Computed values

- La-Pd-Au compound La₈PdAu₂ (C2/m, No. 12): DFT-r2SCAN C_abs/V of a small sphere in water (400–700 nm) 19 μm²/μm³, C_abs/V of a small sphere in water (700–1350 nm) 3.9 μm²/μm³